{"compound": "gas-phase ligand exchange Rh(C2H4)2(acac) + AlCl3 → Rh(C2H4)2Cl + Al(acac)Cl2", "system": "acac: acetylacetonate", "method": "ωB97X-D3(BJ)", "reaction entropy at 298 K and 1 bar [J/(mol K)]": 17.6, "zero-point contribution to the reaction enthalpy [kJ/mol]": -0.2}
{"compound": "elementary step Ir(cyclo[CH2CHCHCHCHCH])(EtCp)(ads) → Ir(EtCp)(ads) + cyclo[CH2CHCHCHCHCH](ads) on Ir(100)", "method": "RPBE//rev-vdW-DF2", "remark": "this method puts whole depositions too far uphill; an adsorbate's ring lies on the surface, and has nearly left its metal", "reaction energy (each species adsorbed separately) [eV]": -1.80}
{"compound": "monoclinic HfO2", "system": "(Sn_{Hf}–Ta_{Hf}) defect complex, spin magnetic moments of 0 and 1 μB in charge states +1 and 0, respectively, metastable in charge state 0", "method": "DD-r2SCAN", "remark": "one charge is never the lowest (negative U)", "mass-weighted displacement ΔQ between the charge states (+1/0) [amu^½ Å]": 1.76, "largest displacement of an atom between the charge states (+1/0) [Å]": 0.17}
{"compound": "thermal ALD of NiSi on Ni/Si-terminated NiSi(010) (axes b < a < c) from Ni(Me-amd)2, then Si3H8", "system": "doses: 10 Pa for 2 s then 100 Pa for 10 s, with 5 s purges, Me-amd: N,N'-dimethylacetamidinate", "method": "a mean-field microkinetic model on rev-vdW-DF2 (worse than guessing on published processes)", "remark": "this model missed its lab check; growth from the precursor alone may be false; the precursor already loosens a ligand as it lands; the model has no sink for the precursor's carbon, so any that stays limits growth; saturation is unsure, as dense layers rebuild the surface; by-products leave only because the model's crowding weakens their binding; unlimited, CVD-like growth from an endless supply of gas, off the film's composition, with solid C favoured", "net Ni growth per cycle (300 °C) [atoms/nm²]": 50, "net Si growth per cycle (300 °C) [atoms/nm²]": 100, "net Ni growth per cycle (400 °C) [atoms/nm²]": 7900, "net Si growth per cycle (400 °C) [atoms/nm²]": 16000}
{"compound": "reaction TiF4(g) + 11/4 Si3H8(g) → TiSi2(s) + 1/2 SiF2(g) + 3 SiH3F(g) + H2(g) + 11/4 SiH4(g)", "method": "rev-vdW-DF2", "remark": "this method missed its lab check, putting depositions too far uphill", "electronic reaction energy [eV]": -0.67, "reaction free energy with each gas at 1 bar (200 °C) [eV]": -2.36, "reaction free energy with each gas at 1 bar (300 °C) [eV]": -2.68, "reaction free energy with each gas at 1 bar (400 °C) [eV]": -3.00}
{"compound": "gaseous Zn(MeCp)2", "system": "name: bis(methylcyclopentadienyl)zinc", "method": "G0W0@ωB97X-D3(BJ)//ωB97X-D3(BJ)", "remark": "not checked against measurements", "binding energy of occupied level 2 (counted from the highest, with levels of like energy grouped) [eV]": 8.3, "binding energy of occupied level 3 (counted from the highest, with levels of like energy grouped) [eV]": 8.5, "binding energy of occupied level 4 (counted from the highest, with levels of like energy grouped) [eV]": 8.8, "binding energy of occupied level 5 (counted from the highest, with levels of like energy grouped) [eV]": 11.9, "binding energy of occupied level 6 (counted from the highest, with levels of like energy grouped) [eV]": 11.9, "binding energy of occupied level 7 (counted from the highest, with levels of like energy grouped) [eV]": 12.2}
{"compound": "polar orthorhombic (Pca21) HfO2 with Pr on 6.25% of the cation sites and compensating vacancies on 1.56% of the O sites", "system": "stress-free, one quasi-random Hf30Pr2O63 cell, lowest unconstrained path found for polarization reversal in 32 formula units", "method": "HSE06 on r2SCAN+rVV10 geometries", "remark": "4f levels left out", "calculated band gap (at the transition state) [eV]": 5.09}
{"compound": "Si3H8* → SiH3SiH2* + SiH3* on silicon-terminated tetragonal MoSi2(112) with 9.7 preadsorbed CO/nm²", "system": "lateral cell area: 1.24 nm²", "method": "rev-vdW-DF2", "remark": "this method missed its lab check on clean surfaces' barriers; the surface itself rearranges; the layer rearranges into a lower form than its reference; the layer has a lower arrangement that the search missed; counts from the reactant's rearranged layer; may include a further rebuilding of the surface; only an estimate, as no saddle converged", "activation barrier from the adsorbed reactant [eV]": 2.90}
{"compound": "Mg3CdTe4", "space_group": "P-43m", "system": "point defect As_{Cd}, ordered compound, μi set to the pure elements", "method": "rev-vdW-DF2 with HSE06 band edges", "remark": "not checked against measurements", "formation energy with Fermi level in mid gap [eV]": 1.98, "most stable charge with Fermi level in mid gap [e]": 1}
{"compound": "a-InGaO (In:Ga = 1:1)", "system": "O vacancy with one H 3.4 Å away (charge 0; as H on metal; the missing O was bonded to 3 In and 1 Ga; the metals nearest to the vacant site are In at 1.6 Å, Ga at 2.2 Å, In at 2.3 Å, In at 3.3 Å and Ga at 3.6 Å)", "method": "r2SCAN", "remark": "not checked against measurements; a learned potential made the glass; this form is never the stable one in HSE06", "standard deviation of the whole ESR pattern from In, Ga and H hyperfine splittings [mT]": 349.5, "standard deviation of the whole ESR pattern from In, Ga and H hyperfine splittings (without the nucleus that adds most) [mT]": 76.1, "participation ratio of the spin (as a share of a cell of about 180 atoms)": 0.040}
{"compound": "AlAs", "system": "point defect Ca_{i}, in the lowest-energy configuration along its migration path", "method": "HSE06", "remark": "not checked against measurements", "isotropic principal value of the elastic dipole (positive if it expands the crystal) (charge +2, Fermi level at the valence band top) [eV]": 10.7}
{"compound": "clean (10-10) surface of β-Si3N4", "system": "surface N atom (bonded to 4 Si; 1.9 Å below the adsorbate-free surface's top heavy atom; one of 3 alike) beside intact adsorbed SiMe3(NMe2), θ = 0.76 nm⁻²", "method": "r2SCAN ΔSCF on r2SCAN+rVV10 geometries", "remark": "its lab check passed, but had no case like this; a bond of the surface opens", "core-level N 1s binding energy (from the vacuum level of the adsorbate-free surface, calibrated to one measured line) [eV]": 404.09, "core-level N 1s binding-energy shift (relative to the substrate's own line) [eV]": 0.58, "initial-state part of the N 1s shift (relative to the substrate's own line) [eV]": 1.04, "final-state (screening) part of the N 1s shift (relative to the substrate's own line) [eV]": -0.46}
{"compound": "hydrogen-terminated silicon (111) with one Si-H bond per top-layer atom", "system": "etch step (*Si)2SiI2 → the surface without it + SiI2(g) (SiI2 leaving; once the site has reacted with 1 HI), 1.15 nm² slab model", "method": "r2SCAN+rVV10", "remark": "the saddle may be that of another motion", "Si-Si distance at the transition state (a bond that the reaction breaks, shorter of two) [Å]": 3.42, "Si-Si distance at the transition state (a bond that the reaction breaks, longer of two) [Å]": 4.18}
{"compound": "GaN", "system": "(Mn_{Ga}–O_{N}) defect complex, ground-state configuration in each charge state", "method": "HSE06", "remark": "not checked against measurements", "transition level above the valence band top at a hydrostatic volume change of -1.5% (+1/0) [eV]": 1.125, "transition level above the valence band top at a hydrostatic volume change of +1.5% (+1/0) [eV]": 1.046, "transition level above the valence band top at -2% biaxial strain in the (001) plane (+1/0) [eV]": 0.980, "transition level above the valence band top at +2% biaxial strain in the (001) plane (+1/0) [eV]": 1.040, "transition level above the valence band top at -1% strain under uniaxial stress along [100] in the most favourable orientation (+1/0) [eV]": 1.033, "transition level above the valence band top at +1% strain under uniaxial stress along [100] in the most favourable orientation (+1/0) [eV]": 1.075}
{"compound": "a-InGaO (In:Ga = 3:1)", "system": "In atom (neighbours O at 2.07, 2.19, 2.21, 2.24 and 2.31 Å; H at 1.80 Å; nearest metal Ga at 3.07 Å; 1.8 Å from the defect) at interstitial H (charge -1; as H on metal; nearest metals In at 1.8 Å, In at 1.9 Å, In at 2.9 Å, In at 3.2 Å and In at 3.3 Å)", "method": "r2SCAN", "remark": "not checked against measurements; a learned potential made the glass; usually not the lowest form at this charge; without the cell's charged background, about 0.2 eV higher per unit of positive charge; with the core hole its sign may differ", "initial-state In 1s binding-energy shift (relative to its element's mean in the defect-free film) [eV]": -0.24, "initial-state In 1s binding-energy shift (relative to the same atom without the defect) [eV]": -0.21}
{"compound": "Si vacancy near the interface of nitrided SiO2 on Si(110)", "system": "d = 2.7 Å into Si from interface 1, 4 bonded Si neighbours", "method": "HISS", "remark": "one site in one model; one charge is only metastable; a nearby site is lower; a lower state of another sort isn't counted; the defect moves or rebonds away from this site; includes a wider rearrangement of the stack; its rebonding leaves an atom further out short of a bond; the same calculation in HSE06 missed its lab check", "transition level above valence band of Si (0/-2) [eV]": 1.59}
{"compound": "first intermediate in the aqueous cleavage of the Si-N bond of Si(NHSiH3)(OH)2-NHSiH3 (a cluster model of silicon nitride) by HO2⁻ (keeping its O-O bond)", "system": "3 further explicit waters, etchant at 1 mol/L, associative path; at this point: adduct", "method": "B3LYP-D4/C-PCM", "Si-N distance (bond to the leaving group) [Å]": 1.758}
{"compound": "reaction RhO(EtCp)* → RhO* + (EtCp)* on Rh(100)", "method": "harmonic transition-state theory on optB88-vdW//rev-vdW-DF2", "remark": "the same calculation in rev-vdW-DF2 missed its lab check on barriers; a bond is so stretched that an adsorbate may be little more than its pieces; further bonds break past the saddle", "log10 of the forward rate constant in s⁻¹ (200 °C)": 6.8, "log10 of the forward rate constant in s⁻¹ (300 °C)": 7.7, "log10 of the forward rate constant in s⁻¹ (400 °C)": 8.4}
{"compound": "a-InGaZnO (In:Ga:Zn = 1:4:1)", "system": "O atom (bonded to 2 In, 1 Ga and 1 Zn; 3.09 Å from the defect) at an O vacancy (charge 0; the missing O was bonded to 1 In, 2 Ga and 1 Zn; nearest metals Ga at 1.5 Å, Zn at 1.8 Å, In at 2.3 Å, Ga at 2.8 Å and Zn at 3.1 Å)", "method": "r2SCAN", "remark": "such values missed their lab check; a learned potential made the glass", "quadrupole coupling C_Q of ¹⁷O [MHz]": 1.12, "field-gradient asymmetry η": 0.21}
{"compound": "beta-Ga2O3", "space_group": "C2/m", "system": "Be on Ga's site next to Mg on Ga's site, in its lowest form at each charge", "method": "HSE06", "remark": "the pair may not be bound; not checked against measurements", "transition level above valence band (-1/-2) [eV]": 1.62, "pressure coefficient of the transition level's height above the valence band (-1/-2) [meV/GPa]": 0, "pressure coefficient of the transition level's depth below the conduction band (-1/-2) [meV/GPa]": 47}
{"compound": "a-GaZnO (Ga:Zn = 5:1)", "system": "Ga atom (bonded to 5 O at 1.88 to 2.04 Å), defect-free, melt-quenched sample 3", "method": "HSE06 on r2SCAN geometries", "remark": "such values missed their lab check; a learned potential made the glass", "quadrupole coupling C_Q of ⁷¹Ga [MHz]": -13.1}
{"compound": "reaction SiH3N(CH3)2* → N(CH3)2* + SiH3* on Si-terminated MnP-type RhSi(011) (axes b < a < c) precovered with 10.1 F per nm²", "system": "lateral cell area: 1.58 nm²", "method": "r2SCAN+rVV10//rev-vdW-DF2", "remark": "the same calculation in rev-vdW-DF2 missed its lab check on clean surfaces' barriers; the surface itself rearranges; the layer rearranges into a lower form than its reference; it may split as it lands; the layer has a lower arrangement that the search missed; the barrier may be far too high, as the path may not begin at the reactant's lowest pose; counts from the reactant's rearranged layer; the top may be too high, as its layer is in a higher form than the reactant's; may include a further rebuilding of the surface; only an estimate, as no saddle converged; further bonds break past the saddle", "activation barrier from the adsorbed reactant [eV]": 0.23}
{"compound": "second transition state in the aqueous cleavage of the Ge-Si bond of Ge(SiH3)2(OH)-SiH3 (a cluster model of SiGe) by F⁻ with NH4⁺", "system": "3 further explicit waters, etchant at 1 mol/L, its parts already together, direct path with no adduct; at this point: H transfer", "method": "B3LYP-D4/C-PCM", "Ge-Si distance (bond to the leaving group) [Å]": 4.081, "magnitude of the imaginary frequency [cm-1]": 1081}
{"compound": "Si3H8* → SiH3SiH2SiH2* + H* on Br-precovered, Si-terminated NbSi2(10-12) (6.5 Br/nm²)", "system": "lateral cell area: 1.53 nm²", "method": "RPBE//rev-vdW-DF2", "remark": "the surface itself rearranges; an adsorbed state may be short-lived; the layer rearranges into a higher form than its reference, and a lower one may exist; the barrier may be far too high, as the top wasn't joined to the reactant; getting through the layer probably has a higher barrier; no saddle, as the path falls straight to the products", "energy of the proposed path's top above the separately adsorbed products [eV]": 0.49}
{"compound": "vacancy on the Si sublattice near the nitrided SiO2/4H-SiC interface on the polar faces", "system": "3.8 Å into the 4H-SiC from interface 2, the C face, (000-1), of 4H-SiC against nitrided SiO2, at a site bonded to 4 C", "method": "HSE06", "remark": "one site in one model; the defect moves or rebonds away from this site; its rebonding leaves an atom further out short of a bond; this method missed its lab check", "transition level above valence band of amorphous SiO2 (+1/-1) [eV]": 4.40, "transition level below conduction band of amorphous SiO2 (+1/-1) [eV]": 3.07}
{"compound": "a-InGaZnO (In:Ga:Zn = 3:2:1)", "system": "O atom (bonded to 2 In and 1 Zn; 3.87 Å from the defect) at interstitial H (charge -1; as H on metal; nearest metals Zn at 1.8 Å, In at 1.9 Å, Ga at 2.6 Å, Ga at 3.0 Å and In at 3.0 Å)", "method": "HSE06 on r2SCAN geometries", "remark": "such values missed their lab check; a learned potential made the glass; usually not the lowest form at this charge; the sign means little, as η is near 1", "quadrupole coupling C_Q of ¹⁷O [MHz]": -4.12}
{"compound": "alpha-quartz SiO2", "space_group": "P3221", "system": "(C_{O}–Cu_{i}) defect complex, net magnetization 2 μB (q = +1), 1 μB (q = 0)", "method": "r2SCAN", "remark": "the spin is unsure; this method missed its lab check", "transition level above valence band (+1/0) [eV]": 2.30, "transition level below conduction band (+1/0) [eV]": 4.31}
{"compound": "CdTe (F-43m) with Al on 1.56% of the Cd sites (2.3×10²⁰ cm⁻³)", "system": "periodic array of neutral dopants, at the undoped r2SCAN+rVV10 lattice", "method": "r2SCAN", "remark": "the same calculation in HSE06 missed its lab check", "change from spin-orbit coupling in the optical effective mass (undoped host with as many electrons in rigid bands) [%]": 1}
{"compound": "a-InZnO (In:Zn = 1:3)", "system": "Zn atom (bonded to 4 O; 2.41 Å from the defect) at an O vacancy (charge +2; the missing O was bonded to 1 In and 3 Zn; nearest metals Zn at 2.2 Å, Zn at 2.4 Å, Zn at 2.4 Å, In at 2.6 Å and Zn at 3.1 Å)", "method": "r2SCAN", "remark": "such values missed their lab check; a learned potential made the glass", "quadrupole coupling C_Q of ⁶⁷Zn [MHz]": 46.3, "field-gradient asymmetry η": 0.44}
{"compound": "gas-phase dissociation NbF5(NCMe)⁺ (rearranged) → NbF4(NCMe)⁺ + F", "system": "NCMe: acetonitrile", "method": "ωB97M-V//ωB97X-D3(BJ)", "remark": "not checked against measurements", "dissociation energy at 0 K [eV]": 0.48}
{"compound": "TiSi", "space_group": "Pnma", "system": "Au diffusing by the vacancy mechanism, on the Si site, paired with a V_Si, axes b < c < a", "method": "r2SCAN", "remark": "this method missed its lab check", "activation energy of diffusion at a fixed vacancy concentration [eV]": 3.03}
{"compound": "zinc-blende GaP", "space_group": "F-43m", "system": "Pt on Ga's site, net spin 0 μB at charge -1 and 1 μB at charge -2", "method": "r2SCAN + one-dimensional multiphonon theory with HSE06 coupling", "remark": "the spin is unsure; a lower electronic state was found; the carrier changes its orbital on the way; other routes probably dominate; such values missed their lab check badly, and real capture can be far faster", "direct multiphonon capture cross-section at 300 K (electron capture at charge -1) [cm²]": 9.2e-22}